DFT results

Formula  Case  Functional  Remark  Result
amorphous SiO2 with 4.1 OH per nm²  reaction O-H* + O-SiMe2(NMe2)* → (O)2SiMe2* + HNMe2 (later ligand exchange; following O-H* + SiMe2(NMe2)2 → O-SiMe2(NMe2)* + HNMe2; the grafted Si is bonded to one O of the surface), 1.45 nm² cell  ωB97M-V//r2SCAN+rVV10 with a CCSD(T) cluster correction  r2SCAN+rVV10 missed its lab check on barriers; a lower path may exist; one patch of a glass that a learned potential made  activation energy barrier (Ea) 0.84 eV; energy barrier of the reverse surface reaction, from adsorbed products 1.02 eV
gas-phase dissociation acnac → CH3C(O)CHC(CH3)NCH2 + H  parent molecule: the neutral radical of the 4-methylamino-3-penten-2-onato ligand  r2SCAN-D4//ωB97X-D3(BJ)  not checked against measurements  bond dissociation energy at 0 K 2.09 eV
gaseous BCl2(OEt)  -  PBE0-D3(BJ)  -  permanent dipole moment 2.62 D; orbital energy of the HOMO -8.87 eV; calculated E_gap (HOMO-LUMO) 8.53 eV; E_ZPE 205.6 kJ mol⁻¹; S°(298 K) 361 J/(mol K); wavenumber of the strongest IR-active mode in the harmonic approximation 970 cm⁻¹
F⁻-mediated splitting of SiH3-SnH3 (SiGeSn model cluster) at its Si–Sn bond under aqueous conditions  3 further explicit waters, etchant at 1 mol/L, associative path  PBE0-D3(BJ)/SMD//B3LYP-D4  this method missed its lab check  activation free energy at 25 °C (largest rise from the reactants or any earlier minimum) 65.4 kJ mol⁻¹; per-bond log10 TST rate (rate in s⁻¹) for 1 M etchant at T = 25 °C 1.3
adsorbed Ir monomer at a type-B step (triangular microfacet) on Rh(111)  -  transition-state theory on PBEsol  the same calculation in r2SCAN+rVV10 missed its lab check on barriers; the adatom is metastable, as it's lower once it enters or rearranges the surface  hopping rate per path along the step edge, at its foot, at 25 °C 0.0047 s⁻¹; hopping rate per path along the step edge, at its foot, at 100 °C 3.9 s⁻¹; hopping rate per path along the step edge, at its foot, at 250 °C 8000 s⁻¹; hopping rate per path along the step edge, at its foot, at 400 °C 560000 s⁻¹
isolated slab with 6 metal-atom layers built from bulk P21/c HfO2 in the (001) orientation  with 2 × (O added as a peroxide) on each face per 26 Å² cell  one-shot HSE06 on r2SCAN+rVV10 orbitals and geometries  not checked against measurements; the k-mesh can miss a band edge  mean IE of the two faces 8.57 eV; Eea averaged over the two sides 3.68 eV; calculated VBM–CBM gap (counting any surface states) 4.9 eV
organosilicate glass (SiCOH) with CH3/Si = 2/3 (Si27C18O45H54 model)  one He atom, at one cell's bottleneck, centred 2.15 Å from the nearest atom of the undisturbed glass, closest contact He to H 2.47 Å, at the transition state  r2SCAN+rVV10  the glass is a bond-switching model; the gas only turns or shifts at the saddle; a lower path may be missing  net atomic charge on He (Bader) -0.01 e; max. atomic displ. (host atoms) 1.33 Å; strain energy stored in the glass 0.07 eV
δ-Ni2Si(100) slab (cell axes b < a < c) with Ni termination and an OH adsorbate layer  1.05 nm² cell  rev-vdW-DF2  not checked against measurements; the surface itself rearranges; at best metastable in rev-vdW-DF2  average formation energy per adsorbate at a coverage of 12.4 nm⁻², relative to gas-phase H2O and H2 -0.34 eV